First-principles data

crystal & symmetry & functional & result & observed \\
\hline
PtTe & R$\bar{3}$m, #166 & rev-vdW-DF2 & volumetric mass density 10.96 g cm⁻³; electronic density of states at the Fermi level N(E$_F$) 0.55 per eV per atom & - \\
ZrCuSiAs-type LaZnAsO & P4/nmm & r2SCAN & volumetric mass density 6.43 g cm⁻³; decomposition energy ΔE$_d$ (compound minus competing phases) -132 meV/atom; cohesive energy of the solid 4.86 eV per atom & - \\
NaTlTe$_2$ & I4/mcm, #140 & r2SCAN+rVV10 & volumetric mass density 6.43 g cm⁻³; decomposition energy ΔE$_d$ (compound minus competing phases) 58 meV/atom; cohesive energy of the solid 2.63 eV per atom & - \\
MoGe & P213 & r2SCAN & volumetric mass density 9.12 g cm⁻³; decomposition energy ΔE$_d$ (compound minus competing phases) 73 meV/atom; cohesive energy of the solid 4.83 eV per atom; electronic density of states at the Fermi level N(E$_F$) 0.67 per eV per atom & - \\
RbTaB$_2$O$_6$ & Cm, #8 & r2SCAN & volumetric mass density 4.49 g cm⁻³; decomposition energy ΔE$_d$ (compound minus competing phases) -4 meV/atom; cohesive energy of the solid 6.59 eV per atom & - \\
RbAuI$_2$ & C2/m, #12 & r2SCAN+rVV10 & volumetric mass density 5.64 g cm⁻³; decomposition energy ΔE$_d$ (compound minus competing phases) 84 meV/atom; cohesive energy of the solid 2.70 eV per atom & - \\
ordered K$_{2.5}$Li$_{0.5}$Sb & P6$_3$/mmc, #194 & r2SCAN & volumetric mass density 2.27 g cm⁻³; decomposition energy ΔE$_d$ (compound minus competing phases) 20 meV/atom; cohesive energy of the solid 1.94 eV per atom & - \\
Bi(C$_2$O$_4$)F & C2/m, #12 & r2SCAN & volumetric mass density 4.79 g cm⁻³; decomposition energy ΔE$_d$ (compound minus competing phases) 90 meV/atom; cohesive energy of the solid 5.15 eV per atom & - \\
Ba$_2$H$_2$Te & P$\bar{3}$m1, #164 & r2SCAN+rVV10 & volumetric mass density 4.48 g cm⁻³; decomposition energy ΔE$_d$ (compound minus competing phases) 77 meV/atom; cohesive energy of the solid 3.50 eV per atom & - \\
Sc$_5$Rh$_4$Cd$_7$ & P4/mmm, #123 & r2SCAN & volumetric mass density 7.70 g cm⁻³; decomposition energy ΔE$_d$ (compound minus competing phases) 35 meV/atom; cohesive energy of the solid 3.65 eV per atom; electronic density of states at the Fermi level N(E$_F$) 0.39 per eV per atom & - \\
LaAgSb2 & P4/nmm & PBEsol & volumetric mass density 7.98 g cm⁻³; electronic density of states at the Fermi level N(E$_F$) 0.28 per eV per atom & - \\
Hf2AlGe2 & P-3m1 & r2SCAN & volumetric mass density 8.62 g cm⁻³; decomposition energy ΔE$_d$ (compound minus competing phases) 422 meV/atom; cohesive energy of the solid 5.02 eV per atom; electronic density of states at the Fermi level N(E$_F$) 0.44 per eV per atom & - \\
CsPb$_7$ & R$\bar{3}$m, #166 & r2SCAN & volumetric mass density 8.79 g cm⁻³; decomposition energy ΔE$_d$ (compound minus competing phases) 65 meV/atom; cohesive energy of the solid 2.62 eV per atom; electronic density of states at the Fermi level N(E$_F$) 0.45 per eV per atom & - \\
CdTi(BO$_3$)$_2$ & R$\bar{3}$, #148 & r2SCAN+rVV10 & volumetric mass density 4.62 g cm⁻³; decomposition energy ΔE$_d$ (compound minus competing phases) -3 meV/atom; cohesive energy of the solid 6.23 eV per atom & - \\
Hg$_3$GeF$_6$ & Cmmm, #65 & rev-vdW-DF2 & volumetric mass density 6.69 g cm⁻³; decomposition energy ΔE$_d$ (compound minus competing phases) 56 meV/atom & - \\
BiPd$_2$I$_2$ & R3m, #160 & PBE & volumetric mass density 7.56 g cm⁻³; decomposition energy ΔE$_d$ (compound minus competing phases) 23 meV/atom; cohesive energy of the solid 2.83 eV per atom; electronic density of states at the Fermi level N(E$_F$) 0.50 per eV per atom & - \\
LiNbO3-type FeInO$_3$ & - & r2SCAN+U & volumetric mass density 6.40 g cm⁻³; decomposition energy ΔE$_d$ (compound minus competing phases) 35 meV/atom & - \\
GeF$_3$ & P2$_1$/c, #14 & r2SCAN & volumetric mass density 3.81 g cm⁻³; decomposition energy ΔE$_d$ (compound minus competing phases) -1 meV/atom; cohesive energy of the solid 4.06 eV per atom & - \\
AgICl2 & Ibam & r2SCAN+D4 & volumetric mass density 4.08 g cm⁻³ & - \\
RbMnS$_2$ & C2/c, #15 & r2SCAN+rVV10 & volumetric mass density 3.10 g cm⁻³; decomposition energy ΔE$_d$ (compound minus competing phases) 51 meV/atom; cohesive energy of the solid 3.76 eV per atom & - \\
BaSrMoO$_5$ & Pna2$_1$, #33 & r2SCAN & volumetric mass density 5.76 g cm⁻³; cohesive energy of the solid 5.79 eV per atom & - \\
Tl$_2$SiSe$_3$ & P$\bar{1}$, #2 & r2SCAN+rVV10 & volumetric mass density 6.53 g cm⁻³; decomposition energy ΔE$_d$ (compound minus competing phases) -7 meV/atom; cohesive energy of the solid 3.49 eV per atom & density = 6.49 g/cm³ (triclinic, X-ray density) \\
In3Bi2 & P-3m1 & r2SCAN+rVV10 & volumetric mass density 7.90 g cm⁻³; decomposition energy ΔE$_d$ (compound minus competing phases) 56 meV/atom; cohesive energy of the solid 2.58 eV per atom; electronic density of states at the Fermi level N(E$_F$) 0.34 per eV per atom & - \\
HCl phase III & - & r2SCAN & volumetric mass density 1.53 g cm⁻³; decomposition energy ΔE$_d$ (compound minus competing phases) -531 meV/atom; cohesive energy of the solid 2.40 eV per atom & density = 1.507 g/cm³ (rhombic, 81 K) \\